r²SCAN gives an In atom (bonded to 6 O; 2.80 Å from the defect) at interstitial H (charge -1; as a hydroxyl; nearest metals Zn at 2.4 Å, Ga at 2.7 Å, In at 2.8 Å, In at 2.9 Å and Zn at 3.3 Å) in non-crystalline InGaZnO4 (remark: such values missed their lab check, which had only other elements; a learned potential made the glass; metals trap two of the electrons, and in HSE06 such forms are almost never as stable as charge +1; includes a lasting rearrangement of the glass) a ¹¹⁵In NMR quadrupolar coupling parameter C_Q of 151 MHz and an EFG tensor asymmetry of 0.82.